Computed values

Formula; Space group; System; Functional; Result; measured
copper monotelluride; -; Cl on the Te site in a sheet, doped with 6.25% chlorine; DFT-PBE; density of states within about 0.4 eV of the Fermi level 0.374 states/eV per atom; -
stishovite (silica); -; (001) surface plane, 8.1 Å thick; HSE06@PBE; electron affinity 3.83 eV; SiO2 (amorphous): electron affinity = 0.9 eV (300 K, approximate)
In4TeSeS2; Pm; sheet, 2 layers; r2SCAN+D3(BJ); cleavage energy 0.25 J/m²; -
Pb2GeSi3N8; Pm, no. 6; -; DFT-PBE; theoretical band gap 0.61 eV; -